Simulation summary

Calculations on the reaction MoO2(acac)2* → MoO2(acac)* + acac* on Mo(321) precovered with 5.4 CO per nm² (1.67 nm² cell, acac: acetylacetonate) with r2SCAN+rVV10//rev-vdW-DF2 (remark: the same calculation in rev-vdW-DF2 missed its lab check on clean surfaces' barriers; the surface itself rearranges; the layer rearranges into a higher form than its reference, and a lower one may exist; DFT didn't follow the whole path) yield an activation barrier from the adsorbed reactant of 0.67 eV and an energy of the transition state relative to the gas-phase reactant of -4.79 eV. With r2SCAN molecular dynamics, we obtain for one impact of a neutral 25 eV Ar atom on (101) surface of α-cristobalite (SiO2) with 4.9 F nm⁻² (0° incidence (along the normal), aimed 0.1 Å from the top Si atom, passing an F 1.3 Å above the top at 0.72 Å and an Si 0.1 Å below the top at 0.10 Å, slab temperature 0 K, depths from the uppermost host atom, positive into the slab) (remark: one trajectory, not a mean) a kinetic energy of the projectile (at 1.2 fs) of 25.01 eV, a kinetic energy of the projectile (at 7.1 fs) of 24.85 eV, a kinetic energy of the projectile (at 13 fs) of 23.17 eV, a kinetic energy of the projectile (at 20.4 fs) of 13.16 eV, a kinetic energy of the projectile (at 30.8 fs) of 7.17 eV and a kinetic energy of the projectile (at 44.4 fs) of 2.33 eV. With harmonic transition-state theory on RPBE//rev-vdW-DF2, we obtain for the reaction cyclo[C(CH2CH3)(O)CHCHCHCH]* → cyclo[C(CH2CH3)(O)CHCCHCH]* + H* on Ir(100) a log10 of the forward rate constant in s⁻¹ (200 °C) of 4.7, a log10 of the forward rate constant in s⁻¹ (300 °C) of 6.2, a log10 of the forward rate constant in s⁻¹ (400 °C) of 7.3 and a log10 of the backward rate constant in s⁻¹ (300 °C, per site at unit coverages) of 8.1. Calculations on the removal of one surface atom as NH3(g) on GaN(0001) at θ(F) = 0.75 ML with respect to top-layer Ga, with 5.7 × 10¹⁴ HF cm⁻² adsorbed (1.05 nm^2 surface supercell) with RPBE//r2SCAN+rVV10 (remark: not checked against measurements; a rebuilt layer, which a real surface needn't reach; an upper bound; the polar slab has an unscreened field) yield a removal energy (at the easiest site found, with any ligands taken from the surface) of 0.29 eV.